Simulation summary

Crystal; Symmetry; System; Method; Remark; Result
IrN2; P21/c; -; SCAN; doubtful: it includes the strain energy of another functional's geometry; E_f 0.32 eV per atom
Lu₃Sc₃Se₄S₄; P1̄; -; r²SCAN; -; "D_calc 5.787 g cm⁻³; mean nearest-neighbour distance 2.676 angstrom; unit-cell parameter a 6.563 angstrom; lattice constant b 7.612 angstrom; unit-cell parameter c 7.715 angstrom; avg. distance from Sc to its 6 NNs 2.689 angstrom"
CaMg₂Cu₂; Cmc2₁; -; HLE17; doubtful; density of states N(E) averaged over approximately E_F ± 0.2 eV 0.489 states/eV per atom
Cs₂CuMnI₃Cl₃; Fmm2; -; r²SCAN; -; volume per atom 34.1 Å³/atom
TiNbMo; P3m1; (112̄0) facet, t_film = 8.9 Å; HSE03+SOC; doubtful: it includes the strain energy of another functional's geometry; surface energy σ 2.38 J/m²
LaCuIn2; Cmcm; -; GGA-PBEsol; without LO-TO splitting; ω_max(Γ) 169 cm⁻¹
Sc₂PdGa₃; P6₃/mmc; (101̄0) facet, t_film = 13.7 Å; DFT-LDA; -; work function 3.34 eV
Ti₂VRuO₆; R3; neutral vacant titanium site (Va_{Ti}) (site 2 of 2), 40-atom supercell; HSE; -; "density of states N(E) averaged over approximately E_F ± 0.4 eV 0.000 states/eV per atom; net μ_spin per cell 8 μ_B; highest spin moment of any atom 1.641 μ_B"
SrAgAuSiTe₃Se; P1; -; SG4; -; average electron effective mass 0.58 mₑ
Sc3CoAl3Sn2; P31m; Cd substituting for Al, 1 in 9; rev-vdW-DF2; doubtful: it includes the strain energy of another functional's geometry; energy of substitution 0.71 eV
SrCu4As2; P42/mnm; Ag substituting for Cu, 1 in 16; r²SCAN-L; doubtful: it includes the strain energy of another functional's geometry; energy of substitution 0.13 eV
BaCuSi; P-6m2; -; r²SCAN; -; "density of states N(E) averaged over approximately E_F ± 0.2 eV 0.718 states/eV per atom; mean magnitude of the group velocity on the Fermi surface 3.984 10⁵ m/s"
BeCdO₂; I4̄2d; (110) facet, t_film = 4.9 Å; HSE03; -; ionisation energy 6.39 eV
NbPdSi; Pnma; (110) facet, t_film = 9.7 Å; HSE; doubtful: it includes the strain energy of another functional's geometry; surface energy σ 2.41 J/m²
FrMnF3; Pm-3m; Fe substituting for Mn, 1 in 6; GGA-PBEsol; -; "net μ_spin per cell 1 μ_B; highest spin moment of any atom 4.336 μ_B"
Ga₇Al₃; C2/m; (110) facet, t_film = 7.7 Å; r²SCAN+D4; -; surface energy σ 0.72 J/m²
Ti4Rh4As3P; P-43m; -; HSE; -; "D_calc 7.342 g cm⁻³; mean nearest-neighbour distance 2.496 angstrom; unit-cell parameter a 5.791 angstrom; avg. distance from As to its 4 NNs 2.520 angstrom; avg. distance from P to its 4 NNs 2.472 angstrom"
LaRhPdP₂; P4/nmm; -; GGA-PBEsol; -; volume per atom 16.9 Å³/atom
KZn4P3; R-3m; (11-20) surface, 6.0 Å film; MACE-MPA-0+D3(BJ) (machine-learned potential); -; surface energy σ 0.77 J/m²
Hf₅Co₄Zn; P4/mmm; (110) facet, t_film = 8.9 Å; GGA-PBEsol; -; work function 4.05 eV
Rh₂Ga₂Ge; P3̄m1; (101̄0) facet, t_film = 10.7 Å; N12; -; work function 4.23 eV
CaTi2O4-type Fe₃O₄; -; iron-site osmium (Os_{Fe}) (site 1 of 2), sublattice concentration 1/18; r²SCAN; "not the ground state; doubtful"; "unit-cell parameter a 2.877 angstrom; lattice constant b 9.692 angstrom; unit-cell parameter c 9.870 angstrom; ⟨d_NN⟩ (dopant site, 6-fold coordination) 2.036 angstrom; relative change in volume per atom 0.507 %"
MgSiO₃ post-perovskite; -; magnesium-site germanium (Ge_{Mg}), sublattice concentration 1/6; optB86b-vdW; doubtful: it includes the strain energy of another functional's geometry; energy of substitution 4.96 eV
Mg₂Cd₃S₄Te; R3m; -; GGA-PBEsol; -; lowest zone-centre optic mode frequency (negative when imaginary) 26.35 cm⁻¹